[HSE06@PBE] ordered In0.5Al0.5N(11-20) surface (P3m1), 6.6 Å film: CBM depth below vacuum = 4.16 eV
[HSE06@PBE] Ga2AlAs3(100) surface (Imm2), 6.0 Å film: CBM depth below vacuum = 4.67 eV
[LDA] wurtzite ZnS(10-10) surface (P6_3mc), 6.7 Å film: CBM depth below vacuum = 4.11 eV; vs experimental value: ZnS (phase not stated): electron affinity = 3.9 eV (300 K)
[HSE] YScInN3(110) surface (I4mm), 4.7 Å film: CBM depth below vacuum = 2.57 eV